1. HfZrN2 (P-6m2), Se substituting for N, 5.56% Se: LDA average DOS within approximately ±0.4 eV of the Fermi level 0.258 states/eV per atom
2. CaMg2I6 (C2/m, no. 12), two-dimensional (2D) nanosheet, 1 layer: PBE+D3(BJ) heat of formation -1.51 eV per atom
3. SbBr3 (C2/m, no. 12), two-dimensional (2D) nanosheet, 1 layer: PBE+D3 EA 4.19 eV
4. Sc2GaN3 (Immm), (010) surface, 6.7 Å film: PBE surface energy per unit area 0.96 J m⁻²
5. LiPd2Sn (Fm-3m, no. 225), Zn substituting for Li, 1 in 8: PBEsol substitutional energy 0.39 eV
6. In3Sn (Cmmm), Cd substituting for In (next to 10 In and 2 Sn), 1 in 24: r2SCAN (remark: doubtful: it includes the strain energy of another functional's geometry) substitutional energy 0.05 eV
7. Si3C (11-20) (R3m, no. 160), 9.9 Å film: LDA E_vac − EF 4.80 eV
8. β-Si3N4 (0001), 7.3 Å film: PBEsol ionization potential (IP) 5.82 eV
9. AgCu4Al5 (Cm, no. 8): PBEsol computed band-gap energy 0.00 eV
10. D023 ZrAl3 (100) (I4/mmm, no. 139), 6.0 Å film: r2SCAN+D3(BJ) surface energy per unit area 2.08 J m⁻²
11. In4Sb3As (P-43m, no. 215): LDA (remark: doubtful) frequency of the highest optical mode at Γ in the computed cell 195.0 cm^-1
12. Pb8SSe3Te4 (C2/m, no. 12): PBEsol bulk modulus B0 50 GPa
13. RhCuAl4 (100) (I422, no. 97), 11.9 Å film: PBEsol E_vac − EF 4.11 eV
14. GeBiSbTe4 (R3m): r2SCAN (remark: doubtful: the gap is so narrow that the bands may be inverted) reciprocal of the direction-averaged inverse hole effective mass 0.316 m₀
15. InAl2N2As (P3m1): PBEsol average DOS within approximately ±0.2 eV of the Fermi level 0.138 states/eV per atom
16. HgZn5S3Se3 (P3m1, no. 156), Al substituting for Zn (site 5 of 5), 20% Al: PBEsol (remark: doubtful) total spin magnetic moment of the cell 0.102 μB, max. atomic spin moment ms 0.018 μB
17. Ge2SiN4 (P21/m, no. 11): HSE06@PBE computed smallest direct gap 4.466 eV
18. Ti2N2O (Cmc21, no. 36): r2SCAN conduction-band effective mass 0.91 m₀
19. RuTi, (110)-oriented film, about 9 Å thick, with Ir for the outermost Ru: PBEsol E_vac − EF 4.62 eV
20. Ga3AsP2 (100) (Cmc21, no. 36), 5.8 Å film: PBEsol ionization potential (IP) 5.52 eV
21. CO2 (P6222, no. 180): HSE06@PBE computed band-gap energy 8.69 eV
22. WPt (101) (P4/mmm, no. 123), 11.4 Å film: r2SCAN E_vac − EF 5.26 eV
23. C49 TiSi2 (Cmcm), (001) surface, 5.3 Å film: revPBE (remark: doubtful: it includes the strain energy of another functional's geometry) surface energy per unit area 1.59 J m⁻²
24. SnSiO4 (Pmn21): PBEsol+D3(BJ) heat of formation -2.12 eV per atom